1. Si dangling bond (backed by two Ge and one O) with added SH near the interface of HfO2/SiO2 on Si0.75Ge0.25(001) strained to Si, 0.4 Å into the Si0.75Ge0.25 from interface 4, the lower (001) face of Si0.75Ge0.25 against SiO2: HISS (remark: one site in one model; shallow levels aren't counted; a lower structure may be missing) stable charge across the gap of Si0.75Ge0.25 0.00 e
2. clean Si(100)-p(2×2) with buckled dimers, band of the rock of CH3 bonded to Si (the highest in wavenumber of 3 such; 3 modes per cell) at the reacting site after the step SiMe3Cl → SiMe3* + Cl*, 1.2 nm² cell: rev-vdW-DF2 (remark: the product may have lower forms) harmonic wavenumber (intensity-weighted mean) 830 cm-1
3. InGaZnO$_{4}$ in a low-density amorphous state at 5.53 g/cm³, O atom (bonded to 1 In and 2 Ga; 2.89 Å from the defect) at an O vacancy (charge +2; the missing O was bonded to 2 In and 2 Ga; nearest metals In at 2.3 Å, Ga at 2.5 Å, In at 2.6 Å, Ga at 3.0 Å and Ga at 3.3 Å): HSE06 on r2SCAN geometries (remark: such values missed their lab check; a learned potential made the glass) quadrupole coupling C_Q of ¹⁷O 5.81 MHz
4. the gas-phase dissociative ionization e⁻ + CF3CHFCHF2 → CF3CHF⁺ + CHF2 + 2 e⁻, parent molecule: 1,1,1,2,3,3-hexafluoropropane: ωB97M-V//ωB97X-D3(BJ) thermochemical threshold energy at 0 K 13.46 eV
5. vacancy-compensated In-doped Pca2₁ Hf$_{0.5}$Zr$_{0.5}$O$_{2}$, In on 18.8% of cation sites and vacancies on 4.69% of O sites, stress-free, one quasi-random Hf13Zr13In6O61 cell: DFT-HSE06 (remark: not checked against measurements; the polar phase is strongly distorted; a more distorted form of the stress-free polar phase is lower) lattice constant a 5.215 Å, lattice constant b 5.087 Å, lattice constant c 5.100 Å
6. the reaction SiBr* + H* → HBr* + Si* on Mo(321): optB88-vdW//rev-vdW-DF2 (remark: the same calculation in rev-vdW-DF2 missed its lab check; probably too high; only an estimate, as no saddle converged) activation barrier from the separately adsorbed reactants 2.02 eV
7. hydroxylated rutile-phase SnO$_{2}$(110) bearing 4.7 terminal and 4.7 bridging OH groups per nm², reaction O-H* + O-GaMe2* → (O)2GaMe* + CH4 (later ligand exchange; following O-H* + GaMe3 → O-GaMe2* + CH4; the grafted Ga is bonded to one O and one OH of the surface), 1.29 nm² cell: r2SCAN+rVV10 (remark: this method missed its lab check on barriers; other bonds change too; sensitive to the slab's thickness) activation barrier 1.28 eV, reverse barrier (from the adsorbed products) 0.61 eV
8. initially bare Ru(0001), after adsorbing 11.9 Cl per nm², 0.76 nm² cell: r2SCAN+rVV10 mean Bader charge (added Cl bonded to 3 Ru, in an fcc hollow) -0.38 e, mean Cl-Ru bond length (added Cl bonded to 3 Ru, in an fcc hollow) 2.444 Å
9. gaseous ScH3, name: scandium trihydride: ωB97M-V//ωB97X-D3(BJ) H 1s share of the orbital emptied by vertical ionization 75 %, Sc 3d share of the orbital emptied by vertical ionization 18 %, share of the orbital emptied by vertical ionization that lies outside the free atoms' occupied shells 7 %, root-mean-square radius of the orbital emptied by vertical ionization 1.7 Å
10. the gas-phase dissociative electron attachment e⁻ + MeNHNH2 → CH3NNH2 + H⁻, parent molecule: methylhydrazine: CCSD(T)//ωB97X-D3(BJ) (remark: not checked against measurements) thermochemical threshold energy at 0 K 2.61 eV
11. polar o-phase (Pca21) HfO$_{2}$ (011) film with 8 layers of metal ions and vacuum on both sides, polar axis c, with 2 × (O replaced by 2 F) on each face per 37 Å² cell: one-shot HSE06 on r2SCAN+rVV10 orbitals and geometries (remark: not checked against measurements; the k-mesh can miss a band edge) electron affinity (from the bulk band edge, polarization's positive face) 3.28 eV, electron affinity (from the bulk band edge, polarization's negative face) 5.23 eV
12. w-AlN:Nd with Nd at 25% of cation sites, stress-free, one quasi-random Al36Nd12N48 cell, single domain: r2SCAN+rVV10 (remark: not checked against measurements) elastic constant C11 263 GPa, elastic constant C12 122 GPa, elastic constant C13 106 GPa, elastic constant C33 277 GPa, elastic constant C44 72 GPa
13. pristine C54-TiSi$_{2}$(001), MoO2Cl2 adsorbed on a full inhibitor layer of pyridine (bound by pyridine → C5H4N* + H*; 3.8 per nm²), less one molecule per cell,, 1.57 nm² cell: r2SCAN+rVV10 (remark: not checked against measurements; the slab has a lower form) molecular adsorption energy (negative if bound) -1.79 eV
14. As + Re system (two neutral atoms in free space), lowest electronic state found, spin-unrestricted: scalar-relativistic r2SCAN net number of unpaired spins (0.35 Å apart) 0.00, net number of unpaired spins (0.4 Å apart) 2, net number of unpaired spins (0.45 Å apart) 2, net number of unpaired spins (0.5 Å apart) 0.00, net number of unpaired spins (0.6 Å apart) 0.00, net number of unpaired spins (0.7 Å apart) 0.00
15. gas-phase reaction [Ba(NEtMe)2]2 → 2 Ba(NEtMe)2: a collision-limit estimate on ωB97M(2)//PBE0-D3(BJ) (remark: not checked against measurements) log10 of an upper bound on the high-pressure rate constant in s⁻¹ (200 °C) -3.5, log10 of an upper bound on the high-pressure rate constant in s⁻¹ (300 °C) 0.6, log10 of an upper bound on the high-pressure rate constant in s⁻¹ (400 °C) 3.6
16. Ge, Ru on a lattice site (Ru$_\text{Ge}$), in its lowest form at each charge: DFT-r2SCAN isotropic principal value of the elastic dipole (positive if it expands the crystal) (charge 0) -1.8 eV